Calculated properties

## titanium (P6_3/mmc), Ti-site Pd at the energy barrier top for 1/3[-12-10] shear on (10-10)
RPBE on r2SCAN geometries results
remark: not checked against measurements
segregation energy (on the site nearest the fault plane, negative if bound): -0.042 eV
segregation energy (on the lowest site near the fault, negative if bound): -0.275 eV

## α-aluminum oxide (R-3c), vacancy–vacancy defect pair (V(O)–V(O)), charge -1, spin 1/2, about Ci symmetry, nucleus: O with 4 Al at 1.85 to 2.01 Å, 3.2 Å from the atom with the most spin, mean of 2 alike
r2SCAN on HSE06 geometries results
quadrupole coupling eQVzz/h of ¹⁷O: 2.34 MHz
net spin on the atom (in its Voronoi cell): 0.029 electrons

## gas-phase dissociative ionization e⁻ + GaHEt → GaH + C2H5⁺ + 2 e⁻
PBE0-D3(BJ)//ωB97X-D3(BJ) results
remark: not checked against measurements
thermochemical threshold energy at 0 K: 9.47 eV

## amorphous Si3N4 with 4.3 NH2 and 4.3 NH per nm², C atom (in C6MoO6; bonded to O and Mo, and to N of the surface) of reacted Mo(CO)6 (turned into C6H2MoNO6 (with NH2 from the slab, on Si)), coverage 0.86 per nm²
r2SCAN ΔSCF on r2SCAN+rVV10 geometries results
remark: not checked against measurements; one small patch, and a learned potential made the glass; the surface is metastable, as it has a lower form; other products may be lower; less sure, as electrons probably drifted into a level that the hole pulls down
core-level C 1s binding-energy shift (relative to C bonded to O and Mo in gaseous hexacarbonylmolybdenum): -2.38 eV
final-state (screening) part of the C 1s shift (relative to C bonded to O and Mo in gaseous hexacarbonylmolybdenum): -1.36 eV